DFT results

| Crystal | Symmetry | System | Functional | Remark | Result |
|---|---|---|---|---|---|
| SnSi2Ge3 | P-4m2, No. 115 | neutral silicon vacancy defect (site 2 of 2), 24-atom cell, from the pure elements | DFT (r2SCAN) | - | formation enthalpy 1.89 eV |
| Ca4Sn2N | I41/amd, No. 141 | oxygen atom occupying a nitrogen lattice site, 1 in 4 | DFT (r2SCAN) | - | ΔE_sub -3.46 eV |
| CuSn2As3 | Cc | Si substituting for As (site 2 of 3), 1 in 18 | DFT (r2SCAN) | - | length of lattice vector a 7.221 angstrom; b 12.46 angstrom; c-axis length 7.208 angstrom; average distance from the dopant site to its 4 nearest neighbors 2.514 angstrom; change in cell volume per atom -0.569 % |
| YPdBC | P4/nmm | neutral B-on-C antisite, 32-atom cell | r2SCAN+rVV10 | - | density of electronic states g(E) within roughly 0.4 eV on either side of the Fermi level 0.201 states/eV per atom |
| Mg6InSn | P4/mmm, No. 123 | thallium atom occupying an indium lattice site, 1 in 8 | DFT (r2SCAN) | doubtful | density of electronic states g(E) within roughly 0.4 eV on either side of the Fermi level 0.423 states/eV per atom |
| Pt3Pd7 | C2/m, No. 12 | - | MS-PBEl | - | density of electronic states g(E) within roughly 0.2 eV on either side of the Fermi level 1.798 states/eV per atom |
| Ni5ZnP | P4/mmm | C substituting for P, 1 in 4 | PBEsol+DMFT | - | largest paramagnetic-state d-shell local moment at long times 0.170 μ_B; instantaneous d-shell moment (maximum over sites) 1.004 μ_B |
| ordered Sc0.25Al0.75N | Amm2, No. 38 | carbon atom occupying a nitrogen lattice site (next to 4 Al), 1 in 32 | hybrid DFT (HSE06) | - | theoretical max. energy gap near EF 1.863 eV; theoretical E_gap (HOMO-LUMO) 1.664 eV; M_tot per cell 1 μ_B; largest on-site spin moment 0.463 μ_B |
| ordered In0.125Al0.875N | Cm, No. 8 | neutral native indium interstitial, 32-atom cell, from the pure elements | DFT (r2SCAN) | - | formation enthalpy 11.89 eV |
| In6P5As | C2 | - | SevenNet-l3i5 (machine-learned potential) | - | softest optical mode frequency at q = 0 (negative if unstable) 73.01 cm⁻¹ |
| (11-20) NiAs-type ScTe surface | - | 6.1 Å film | MACE-MPA-0 (machine-learned potential) | - | γ_surf 0.68 J/m2 |
| (010) BaAgF6 surface | C2/m, No. 12 | 3.8 Å film | DFT-LDA | - | density of electronic states g(E) within roughly 0.2 eV on either side of the Fermi level 0.249 states/eV per atom |
| Ru2NiAl2 | I4mm, No. 107 | - | optB86b-vdW | - | density of electronic states g(E) within roughly 0.2 eV on either side of the Fermi level 1.094 states/eV per atom |
| Mg2YAu2 | I4/mmm | - | r2SCAN+SOC | - | theoretical energy gap 0.00 eV |
| (001) WPt2 surface | Cmcm, No. 63 | 6.8 Å film | r2SCAN+SOC | - | γ_surf 2.08 J/m2 |
| CuAl2-type Cr2B | - | - | DFT (r2SCAN) | - | density of electronic states g(E) within roughly 0.4 eV on either side of the Fermi level 0.745 states/eV per atom |
| Mg3Zn4O7 | C2/m, No. 12 | neutral zinc vacancy defect (site 1 of 2), 42-atom cell, from the pure elements | r2SCAN+D3(BJ)-ATM | - | formation enthalpy 5.25 eV |
| Pd4GaAl3 | R3 | neutral Pd-on-Ga antisite, 32-atom cell, from the pure elements | vdW-DF3-opt2 | doubtful: it includes the strain energy of another functional's geometry | formation enthalpy 1.18 eV |
| Rb3CoH6 | Fm-3m | (110) surface, 8.9 Å film | r2SCAN+rVV10 | - | ionisation energy 2.85 eV |
| (110) Y5AgIn4 surface | P4/mmm, No. 123 | 10.0 Å film | BLYP | - | electron work function 2.55 eV |
| ZrNb2Al | P4/mmm, No. 123 | neutral zirconium vacancy defect, 32-atom cell | hybrid DFT (HSE06) | - | density of electronic states g(E) within roughly 0.4 eV on either side of the Fermi level 0.740 states/eV per atom |
| AsP | P3m1, No. 156 | nanosheet, 2 layers | DFT-LDA | doubtful | CBM depth below vacuum 5.05 eV |
| thortveitite (Sc2Si2O7) | - | bromine atom occupying an oxygen lattice site (site 3 of 3), 1 in 21 | HISS | - | theoretical max. energy gap near EF 5.226 eV; theoretical E_gap (HOMO-LUMO) 1.732 eV; M_tot per cell 1 μ_B; largest on-site spin moment 0.368 μ_B |
| (11-20) AgInTe2 surface | P3m1, No. 156 | 6.8 Å film | DFT-LDA | - | CBM depth below vacuum 4.55 eV |